Formula & Symmetry & Method & Formation energy per atom [eV atom⁻¹] \\
\hline
fergusonite LuTaO4 & C2/c, No. 15 & r²SCAN+rVV10 & -3.6 \\
GdBO3 & Pbcm & GGA-PBE & -2.9 \\
BaVIr5P2 & P4/mmm & GGA-PBE & -0.6 \\
Li2FeO3 & C2/c, No. 15 & r²SCAN+U & -1.9 \\